Calculated properties

fluorinated β-Ga₂O₃(010) bearing 2.9 terminal and 8.7 bridging F per square nanometre, Cl atom (in Cl3Hf; bonded to Hf; one of 2 alike) of reacted HfCl4 (split into Cl3Hf (on F and Ga) and Cl (on Ga)), 0.73 nm⁻² coverage / r2SCAN+rVV10 (remark: the surface is metastable, as it has a lower form; other products may be lower) / bond distance R(Cl–Hf) 2.32 Å / height z (z = 0 at the top heavy atom of the adsorbate-free surface) 2.0 Å